Calculated properties

## gas-phase reaction RuOF₄ + HI → RuOF₃I + HF
ωB97M-V//ωB97X-D3(BJ) results
remark: this method missed its lab check on transition metals' reaction enthalpies
ΔH_rxn at 298 K: -71.9 kJ mol⁻¹
Gibbs free energy of the products relative to the reactants at 100 °C and 1 bar: -75.2 kJ mol⁻¹
Gibbs free energy of the products relative to the reactants at 200 °C and 1 bar: -76.0 kJ mol⁻¹
Gibbs free energy of the products relative to the reactants at 300 °C and 1 bar: -76.9 kJ mol⁻¹
Gibbs free energy of the products relative to the reactants at 400 °C and 1 bar: -77.9 kJ mol⁻¹

## protolysis of CpIn by HBr in the gas phase, giving InBr and cyclopentadiene
PW6B95-D3(BJ)//ωB97X-D3(BJ) results
ΔH_rxn at 298 K: -38.9 kJ mol⁻¹

## gas-phase ligand exchange Ni(dmap)2 + SiH(CH3)3 → NiH(dmap) + Si(CH3)3(OCH(CH2N(CH3)2)(CH3)), dmap: 1-dimethylamino-2-propoxide
PBE0-D3(BJ)//ωB97X-D3(BJ) results
remark: not checked against measurements
ΔH_rxn at 298 K: 60.3 kJ mol⁻¹

## silyl-transfer reaction SiF₄ + SiHCl₃ → SiCl₃SiF₃ + HF in the gas phase
ωB97M-V//ωB97X-D3(BJ) results
remark: not checked against measurements
ΔH_rxn at 298 K: 169.4 kJ mol⁻¹
Gibbs free energy of the products relative to the reactants at 100 °C and 1 bar: 171.5 kJ mol⁻¹
Gibbs free energy of the products relative to the reactants at 200 °C and 1 bar: 172.8 kJ mol⁻¹
Gibbs free energy of the products relative to the reactants at 300 °C and 1 bar: 174.0 kJ mol⁻¹
Gibbs free energy of the products relative to the reactants at 400 °C and 1 bar: 175.3 kJ mol⁻¹

## the gas-phase ligand exchange TiH2Cl2 + SiH4 → TiH3Cl + SiH3Cl
PW6B95-D3(BJ)//ωB97X-D3(BJ) results
remark: not checked against measurements
ΔH_rxn at 298 K: 123.4 kJ mol⁻¹

## metathesis reaction PtF₆ + AlI₃ → PtF₅I + AlFI₂ in the gas phase
ωB97M-V//ωB97X-D3(BJ) results
remark: not checked against measurements; strong spin-orbit coupling is left out
ΔH_rxn at 298 K: -254.4 kJ mol⁻¹
Gibbs free energy of the products relative to the reactants at 100 °C and 1 bar: -267.2 kJ mol⁻¹
Gibbs free energy of the products relative to the reactants at 200 °C and 1 bar: -270.7 kJ mol⁻¹
Gibbs free energy of the products relative to the reactants at 300 °C and 1 bar: -274.2 kJ mol⁻¹
Gibbs free energy of the products relative to the reactants at 400 °C and 1 bar: -277.7 kJ mol⁻¹

## abstraction reaction RhCl(CO)₂ + GeH₃ → Rh(CO)₂ + GeH₃Cl in the gas phase
ωB97M-V//ωB97X-D3(BJ) results
remark: this method missed its lab check on transition metals' reaction enthalpies
ΔH_rxn at 298 K: -56.2 kJ mol⁻¹
Gibbs free energy of the products relative to the reactants at 100 °C and 1 bar: -53.3 kJ mol⁻¹
Gibbs free energy of the products relative to the reactants at 200 °C and 1 bar: -52.4 kJ mol⁻¹
Gibbs free energy of the products relative to the reactants at 300 °C and 1 bar: -51.5 kJ mol⁻¹
Gibbs free energy of the products relative to the reactants at 400 °C and 1 bar: -50.6 kJ mol⁻¹

## the gas-phase ligand exchange Ru(C2H5)Cp(CO)2 + BCl3 → RuCpCl(CO)2 + BCl2CH2CH3
r²SCAN-D4//ωB97X-D3(BJ) results
remark: not checked against measurements
ΔH_rxn at 298 K: -27.4 kJ mol⁻¹

## the gas-phase protolysis VOCl3 + HI → VOCl2I + HCl
r²SCAN-D4//ωB97X-D3(BJ) results
remark: the same calculation in ωB97M-V missed its lab check on transition metals' reaction enthalpies
ΔH_rxn at 298 K: 1.8 kJ mol⁻¹

## gas-phase reaction CH3C(CH3)NCHCH2 → CH3C(CH3)N + CH2CH
CCSD(T)//PBE0-D3(BJ) results
remark: not checked against measurements
enthalpy of reaction at 298 K: 362.7 kJ mol⁻¹

## metathesis reaction ZrF₄ + SiH₂I₂ → ZrF₃I + SiH₂FI in the gas phase
CCSD(T)//ωB97X-D3(BJ) results
remark: not checked against measurements
ΔH_rxn at 298 K: -19.3 kJ mol⁻¹

## the gas-phase protolysis Si(OCH3)4 + HCl → SiCl(OCH3)3 + CH3OH
r²SCAN-D4//ωB97X-D3(BJ) results
ΔH_rxn at 298 K: 10.0 kJ mol⁻¹

## gas-phase protolysis Pt(CH3)2(cod) + CH3SH → Pt(CH3S)(CH3)(cod) + CH4, cod: 1,5-cyclooctadiene
PBE0-D3(BJ)//ωB97X-D3(BJ) results
remark: the same calculation in ωB97M-V missed its lab check on transition metals' reaction enthalpies
ΔH_rxn at 298 K: -109.5 kJ mol⁻¹

## the gas-phase oxidative addition NiCl2 + CH3CH2I → Ni(C2H5)Cl2I
ωB97M-V//ωB97X-D3(BJ) results
remark: this method missed its lab check on transition metals' reaction enthalpies; spin-contaminated; a ground state's spin is unsure; a species has a lower, rearranged form
ΔH_rxn at 298 K: 92.0 kJ mol⁻¹
Gibbs free energy of the products relative to the reactants at 100 °C and 1 bar: 141.4 kJ mol⁻¹
Gibbs free energy of the products relative to the reactants at 200 °C and 1 bar: 154.9 kJ mol⁻¹
Gibbs free energy of the products relative to the reactants at 300 °C and 1 bar: 168.2 kJ mol⁻¹
Gibbs free energy of the products relative to the reactants at 400 °C and 1 bar: 181.4 kJ mol⁻¹

## the gas-phase protolysis ReCl5 + HCOOH → Re(HCOO)Cl4 + HCl
PBE0-D3(BJ)//ωB97X-D3(BJ) results
remark: the same calculation in ωB97M-V missed its lab check on transition metals' reaction enthalpies; strong spin-orbit coupling is left out
ΔH_rxn at 298 K: 9.1 kJ mol⁻¹

## metathesis reaction Hf(CH₃O)₄ + GeH₄ → HfH(CH₃O)₃ + GeH₃OCH₃ in the gas phase
r²SCAN-D4//ωB97X-D3(BJ) results
remark: not checked against measurements
ΔH_rxn at 298 K: 142.7 kJ mol⁻¹